Computed values

When the reaction [C4H3S]* + Ru(tmm)(CO)3 → [C4H3S]Ru(tmm)(CO)2* + CO (Ru(tmm)(CO)3 = tricarbonyl(trimethylenemethane)ruthenium) at a full inhibitor layer of thiophene (bound by thiophene → C4H3S* + ½ H2; 3.9 per nm²), less one molecule per cell, on bare TiN(100) (1.78 nm² cell) is calculated with r2SCAN+rVV10 (remark: not checked against measurements; an unconfirmed saddle), the transition-state energy relative to the separated reactants is 0.89 eV and the activation barrier relative to the adsorbed state is 2.13 eV. We ran r2SCAN+rVV10 on wurtzite AlN with Gd on 8.33% of the cation sites ((0001) film at -1% biaxial strain, one quasi-random Al44Gd4N48 cell, single domain) (remark: this method missed its lab check) and found that its d33,f along the film normal is 3.97 pm/V. We ran r2SCAN meta-GGA on an O atom (bonded to 1 In, 1 Ga and 1 Zn; 3.65 Å from the defect) at interstitial H (charge -1; as a hydroxyl; nearest metals Ga at 2.5 Å, Ga at 2.7 Å, In at 2.7 Å, Zn at 2.7 Å and Ga at 2.8 Å) in InGaZnO4 in the amorphous state (remark: such values missed their lab check; a learned potential made the glass; it may ionize in a larger cell; metals trap two of the electrons, and in HSE06 such forms are almost never as stable as charge +1; includes a lasting rearrangement of the glass; the sign means little, as η is near 1) and found that its C_Q(¹⁷O) is 1.91 MHz and its EFG tensor asymmetry is 0.99. When the etch step (*O)2SiF(OH) + HF(g) + HF(g) → (*O)SiF2(OH) + *OH + HF(g) (HF breaking the Si-O back bond, with a second HF as the proton's relay) on a-SiO2, surface OH number density = 4.1 per nm² (four-coordinate silicon site, initial bond distances 1.59 Å to fluorine and 1.59, 1.61 and 1.63 Å to oxygen, 1.45 nm² cell) is calculated with transition-state theory on RPBE//r2SCAN+rVV10 (remark: r2SCAN+rVV10 missed its lab check on barriers; one patch of a glass that a learned potential made; one site of one small amorphous model; the reference surface relaxed to a lower form; the surface is metastable, as it has a lower form), the log10(k/s⁻¹) from the adsorbed state at 25 °C is -4.8 and the log10(k/s⁻¹) from the adsorbed state at 250 °C is 2.1. When interstitial Mn in diamond cubic Si [Fd-3m] (charge 0, spin 3/2, about C3v symmetry, nucleus: Mn with 10 Si at 2.42 to 2.79 Å, part of the defect and with the most spin) is calculated with HSE06 hybrid DFT, the Voronoi spin population of the atom is 3.579 electrons, the local s-channel spin population (PAW-sphere projection) is 0.021 electrons, the PAW-sphere p spin population of the atom is 0.021 electrons and the d-orbital spin population in the atom's PAW sphere is 3.477 electrons. We ran ωB97M-V//ωB97X-D3(BJ) on gaseous ZrCl⁺ (cation of: zirconium monochloride) and found that its ground-state multiplicity is 3. When the reaction O-H* + (O)2TiCl2* → (O)3TiCl* + HCl (later ligand exchange; following O-H* + TiCl4 → O-TiCl3* + HCl and then O-H* + O-TiCl3* → (O)2TiCl2* + HCl; the grafted Ti is bonded to two O of the surface) on OH-terminated anatase TiO2(001) with 4.7 terminal OH groups per nm² (1.28 nm² simulation cell) is calculated with r2SCAN+rVV10, the ZPE contribution to the activation energy is 0.00 eV. When Sc on Ga's site next to a vacancy of Ga in wurtzite GaN [P63mc] (net spin 1 μB at charge -2 and 0 μB at charge -3) is calculated with HISS (remark: such values missed their lab check), the FWHM at 0 K of the luminescence from electron capture by a centre of charge -2 is 0.46 eV and the luminescence band width at 0 K for capture of a hole by the defect with charge -3 is 0.44 eV. We ran CCSD(T)//ωB97X-D3(BJ) on the loss of Cl⁻ from InCl(OH) on gas-phase electron attachment to leave neutral In(OH) (remark: not checked against measurements) and found that its 0 K thermochemical threshold energy is -1.62 eV. We ran rev-vdW-DF2 on an ordered monolayer of the thiol C12H23F3S (R-SH → RS* + H*, R = 12,12,12-trifluorododecyl, H* on a surface anion) on HfO2(-111) (monoclinic, clean surface) (molecular coverage 2.29 nm⁻², 1 per periodic cell) and found that its number of gauche torsions along the tails, Ng is 0 per cell, its average number of bonds formed with the substrate is 2 per molecule and its average S–Hf bond length (molecule–surface) is 2.75 Å. We ran ωB97M-V/C-PCM//B3LYP-D4 with no outer waters and a literature proton hydration energy on the aqueous half-reaction [MoO2F4]²⁻ + e⁻ ⇌ [MoO2F4]³⁻ (remark: the same calculation in ωB97M-V/SMD missed its lab check) and found that its standard reduction potential vs. SHE is -1.30 V. We ran ωB97M-V//r2SCAN+rVV10 on the reaction N-H* + Mo(NtBu)2(NMe2)2 → N-Mo(NtBu)2(NMe2)* + HNMe2 (Mo(NtBu)2(NMe2)2 = bis(tert-butylimido)bis(dimethylamido)molybdenum) at a full inhibitor layer of acetic acid (bound by AcOH + NH2* → C2H3O2* + NH3; 4.3 per nm²), less one molecule per cell, on amorphous Si3N4 with 4.3 NH2 and 4.3 NH per 100 Å² of surface (1.16 nm² periodic slab model) (remark: not checked against measurements; its edge-sharing tetrahedra may be unusually reactive; one patch of a glass that a learned potential made; the separated products may be too high; the slab has a lower form) and found that its reaction energy from the separated reactants to the separated products is -0.59 eV.